Simulation summary

the gas-phase reaction Al(C2H5)Cl2 → AlCl2 + C2H5 was studied in a collision-limit estimate on ωB97M-V//PBE0-D3(BJ) with Lindemann falloff (remark: not checked against measurements), where its log10 of the upper-bound first-order rate constant (s⁻¹) at 300 °C under 100 Pa of N$_2$ equals -11.2. Within r²SCAN+rVV10, the reaction C2H2(g) → C2H2* (addition to dangling bonds; one C atom bonds to each site) at two neighbouring atoms of a step's edge (bare Si and bare Si) on otherwise H-covered Si(001)-2×1 with unrebonded SB steps (4.73 nm² cell) (remark: not checked against measurements; one of the step's bonds has already formed) is found to have a binding energy before reaction (negative if bound) of -0.99 eV. Within r2SCAN meta-GGA, a Ga atom (bonded to 5 O; 3.66 Å from the defect) at an O vacancy (charge +2; the missing O was bonded to 2 In and 2 Ga; nearest metals In at 2.1 Å, Ga at 2.4 Å, Ga at 2.5 Å, In at 2.5 Å and Ga at 3.6 Å) in amorphous In-Ga oxide (In:Ga = 1:2) (remark: not checked against measurements; a learned potential made the glass; without the cell's charged background, about 0.2 eV higher per unit of positive charge; with the core hole its sign may differ) is found to have a Ga 1s XPS binding energy shift (initial-state approximation) referenced to the mean of all Ga sites in the defect-free film of -0.22 eV and an initial-state Ga 1s core-level binding energy shift relative to the same atom in the defect-free structure of 0.17 eV. Within r²SCAN+rVV10//rev-vdW-DF2, the reaction SiHI* → SiI* + H* on Ni/Si-terminated NiSi(010) (axes b < a < c) (remark: not checked against measurements) is found to have a reaction energy relative to isolated adsorbed species, without coadsorbate interactions of -0.28 eV. gaseous W(C2H4)(CO)5⁻ (doublet, anion of: pentacarbonyl(ethylene)tungsten) was studied in ωB97X-D3(BJ) (remark: the ion is at best metastable), where its shortest W–C bond length (central atom to ligand) equals 2.016 Å, its longest W(center)–C(ligand) distance equals 2.317 Å, its smallest angle subtended at tungsten by two bonded carbon atoms equals 67 deg, its largest C–W–C bond angle equals 172 deg, its smallest C-W-C2H4 angle equals 86 degrees and its largest C-W-C2H4 angle equals 177 degrees. A Si atom (in ClSi; bonded to Cl, and to 3 Rh of the surface) of reacted SiCl2 (split into ClSi (on Rh) and Cl (on Rh)) on bare Rh(111) (coverage 1.01 per nm²) was studied in PBEsol ΔSCF on r²SCAN+rVV10 geometries (remark: not checked against measurements; other products may be lower), where its E$_B$(Si 2p3/2) + Φ(adsorbate-free surface) − E$_B$(Si 2p3/2 of Si bonded to 2 Cl in gas-phase SiCl$_2$) equals -4.20 eV. Within RPBE on r²SCAN+rVV10 geometries, (0001)-oriented wurtzite AlN between shorted (110)-oriented aluminum electrodes (single-domain film of 8 cation layers, abrupt interfaces, fcc-Al coherently strained to the film) (remark: the same calculation in HSE06 missed its lab check) is found to have an electron SBH at the interface on the tail side of the polarization vector of 2.08 eV, an E$_C$ − E$_F$ at the interface that the polarisation points towards of 2.12 eV, a p-type Schottky barrier with polarisation pointing away from the interface of 2.26 eV and a p-type Schottky barrier with polarisation pointing towards the interface of 2.22 eV. MoP (space group P-6m2) was studied in r2SCAN meta-GGA (remark: not checked against measurements), where its EPC constant λ equals 0.280, its transport electron-phonon coupling constant λ$_{tr}$ along a equals 0.325, its λ$_{tr}$ along the c axis equals 0.354 and its logarithmically averaged phonon energy ħω_log equals 28.8 meV. An O atom (neighbours Ga at 1.84 Å (which has 4 O), Ga at 1.92 Å (4 O), In at 2.24 Å (5 O), In at 2.46 Å (6 O); 3.13 Å from the defect) at an O vacancy (charge +2; the missing O was bonded to 1 In, 1 Ga and 1 Zn; nearest metals Zn at 1.7 Å, In at 2.1 Å, Ga at 2.9 Å, Zn at 3.2 Å and Zn at 3.5 Å) in a-InGaZnO$_4$ cooled at a rate of 270 × 10¹² K/s was studied in HSE06 ΔSCF on r²SCAN geometries (remark: not checked against measurements; a learned potential made the glass; includes a lasting rearrangement of the glass; without the cell's charged background, about 0.2 eV higher per unit of positive charge), where its O 1s core-level shift (CLS) from the mean O binding energy in the pristine film equals 1.08 eV. An O atom (neighbours Zn at 1.97 Å (which has 4 O), Zn at 2.03 Å (4 O), In at 2.14 Å (5 O), In at 2.19 Å (5 O)) in non-crystalline In–Ga–Zn oxide with [In]:[Ga]:[Zn] = 5:1:3 (quenched structure 3, no defects, broadening of 1 eV, energy axis shifted so the ZnO peak matches experiment) was studied in LAK with a full core hole on r²SCAN geometries (remark: such values missed their lab check; a learned potential made the glass), where its oxygen K-edge XAS onset (0.25 Mb cross-section threshold) equals 531.77 eV, its O K-edge absorption centroid position in the 528–548 eV window equals 538.52 eV, its X-ray absorption peak energy E$_p$ (O K edge, 1st of 3 peaks) equals 533.3 eV, its O K-edge XAS peak position (peak 2 of 3) equals 538.3 eV and its energy of the 3rd of 3 absorption maxima at the oxygen K edge equals 545.8 eV. An In atom (bonded to 5 O at 2.04 to 2.24 Å) in non-crystalline In–Ga–Zn oxide with [In]:[Ga]:[Zn] = 3:1:2 (pristine, quenched model 4) was studied in r2SCAN meta-GGA (remark: such values missed their lab check, which had only other elements; a learned potential made the glass), where its ¹¹⁵In quadrupolar coupling constant C_Q equals 335 MHz and its quadrupolar asymmetry equals 0.49. Within rev-vdW-DF2//r²SCAN+rVV10, Cl$_2$ adsorbed on the (0001) face of β-Si$_3$N$_4$ carrying 6.0 × 10¹⁴ cm⁻² OH and 6.0 × 10¹⁴ cm⁻² NH (0.67 intact molecules per nm²) (remark: not checked against measurements; the surface is metastable, as it has a lower form) is found to have an adsorption energy (negative if bound) of -0.30 eV.